Computed values

| formula | case | theory | remark | result |
|---|---|---|---|---|
| a-In–Ga–Zn–O with cation ratio In:Ga:Zn = 1:1:2 | O atom (bonded to 1 In, 1 Ga and 1 Zn at 1.82 to 2.29 Å), defect-free, melt-quenched sample 4 | r²SCAN with semicore states | such values missed their lab check; a learned potential made the glass | electric quadrupole coupling constant C_Q of the O-17 nucleus 5.45 MHz |
| a-In–Ga–Zn–O with cation ratio In:Ga:Zn = 2:1:1 | O atom (bonded to 2 In and 1 Ga; 2.87 Å from the defect) at an O vacancy (charge +2; the missing O was bonded to 3 In and 1 Zn; nearest metals In at 2.2 Å, In at 2.6 Å, Zn at 2.7 Å, In at 2.7 Å and In at 3.3 Å) | r²SCAN | such values missed their lab check; a learned potential made the glass; includes a lasting rearrangement of the glass | electric quadrupole coupling constant C_Q of the O-17 nucleus 3.51 MHz; quadrupole asymmetry parameter η 0.37 |
| a-In–Ga–Zn–O with cation ratio In:Ga:Zn = 1:1:4 | O atom (bonded to 1 In and 3 Zn at 1.96 to 2.22 Å), defect-free, melt-quenched sample 2 | LAK on r²SCAN geometries | such values missed their lab check; a learned potential made the glass | electric quadrupole coupling constant C_Q of the O-17 nucleus -2.83 MHz |
| InGaZnO4 (amorphous, low density, 5.24 g/cm³) | O atom (bonded to 1 In and 2 Ga; 3.45 Å from the defect) at an O vacancy holding one H (charge +1; as H on metal; the missing O was bonded to 2 Ga and 1 Zn; nearest metals Ga at 1.8 Å, Ga at 2.1 Å, Zn at 2.7 Å, In at 3.6 Å and In at 3.9 Å) | LAK on r²SCAN geometries | such values missed their lab check; a learned potential made the glass | electric quadrupole coupling constant C_Q of the O-17 nucleus 2.69 MHz |
| amorphous In-Ga-Zn oxide (In:Ga:Zn = 3:1:1) | O atom (bonded to 1 In and 3 Zn; to 1 In and 2 Zn without the defect; 2.64 Å from the defect) at interstitial H (charge -1; as H on metal; nearest metals Zn at 1.7 Å, In at 1.9 Å, Zn at 2.5 Å, Ga at 3.0 Å and In at 3.1 Å) | HSE06 on r²SCAN geometries | such values missed their lab check; a learned potential made the glass; usually not the lowest form at this charge | electric quadrupole coupling constant C_Q of the O-17 nucleus 4.27 MHz |
| amorphous In-Ga oxide (In:Ga = 1:1) | O atom (bonded to 1 In and 2 Ga; to 2 In and 2 Ga without the defect; 3.60 Å from the defect) at interstitial H (charge -1; as a hydroxyl; nearest metals Ga at 2.4 Å, In at 2.6 Å, In at 2.7 Å, Ga at 2.8 Å and Ga at 2.9 Å) | LAK on r²SCAN geometries | such values missed their lab check; a learned potential made the glass; the structure isn't a minimum in HSE06; metals trap two of the electrons, and in HSE06 such forms are almost never as stable as charge +1; includes a lasting rearrangement of the glass | electric quadrupole coupling constant C_Q of the O-17 nucleus 4.54 MHz |
| amorphous In-Ga-Zn oxide (In:Ga:Zn = 2:3:1) | O atom (bonded to 3 Ga at 1.85 to 1.90 Å) (the higher in coupling of 2 such), defect-free, quenched sample 1 | r²SCAN with semicore states | such values missed their lab check; a learned potential made the glass | electric quadrupole coupling constant C_Q of the O-17 nucleus 6.11 MHz |
| Ga2O3 (amorphous) | O atom (bonded to 3 Ga; 3.96 Å from the defect) at interstitial H (charge -1; as H on metal; nearest metals Ga at 1.6 Å, Ga at 2.1 Å, Ga at 2.8 Å, Ga at 2.8 Å and Ga at 3.5 Å) | r²SCAN | such values missed their lab check; a learned potential made the glass; usually not the lowest form at this charge | electric quadrupole coupling constant C_Q of the O-17 nucleus 6.00 MHz; quadrupole asymmetry parameter η 0.33 |
| amorphous In-Ga-Zn oxide (In:Ga:Zn = 4:2:3) | O atom (bonded to 1 Ga and 2 Zn; to 1 Ga and 3 Zn without the defect; 3.10 Å from the defect) at an O vacancy holding one H (charge +1; as H on metal; the missing O was bonded to 1 In, 1 Ga and 1 Zn; nearest metals Ga at 2.0 Å, Zn at 2.0 Å, In at 2.2 Å, In at 3.2 Å and In at 3.3 Å) | LAK on r²SCAN geometries | such values missed their lab check; a learned potential made the glass; includes a lasting rearrangement of the glass | electric quadrupole coupling constant C_Q of the O-17 nucleus 4.28 MHz |
| amorphous In-Ga-Zn oxide (In:Ga:Zn = 1:2:1) | O atom (of a hydroxyl; neighbours Zn at 1.91 Å (which has 5 O), Ga at 2.02 Å (5 O); H at 0.967 Å; 0.97 Å from the defect) at interstitial H (charge -1; as a hydroxyl; nearest metals Zn at 2.3 Å, Ga at 2.4 Å, Zn at 2.9 Å, In at 2.9 Å and Ga at 3.0 Å) | HSE06 on r²SCAN geometries | such values missed their lab check; a learned potential made the glass; metals trap two of the electrons, and in HSE06 such forms are almost never as stable as charge +1; includes a lasting rearrangement of the glass | electric quadrupole coupling constant C_Q of the O-17 nucleus -7.23 MHz; quadrupole asymmetry parameter η 0.61 |
| a-In–Ga–Zn–O with cation ratio In:Ga:Zn = 1:3:6 | O atom (bonded to 4 Zn; 3.86 Å from the defect) at interstitial H (charge -1; as a hydroxyl; nearest metals Zn at 2.4 Å, Zn at 2.4 Å, In at 2.6 Å, Zn at 2.7 Å and Zn at 2.7 Å) | LAK on r²SCAN geometries | such values missed their lab check; a learned potential made the glass; metals trap two of the electrons, and in HSE06 such forms are almost never as stable as charge +1 | electric quadrupole coupling constant C_Q of the O-17 nucleus 2.92 MHz |
| a-In–Ga–Zn–O with cation ratio In:Ga:Zn = 1:3:2 | O atom (bonded to 2 In, 1 Ga and 1 Zn at 1.85 to 2.41 Å), defect-free, melt-quenched sample 5 | r²SCAN with semicore states | such values missed their lab check; a learned potential made the glass | electric quadrupole coupling constant C_Q of the O-17 nucleus 2.63 MHz |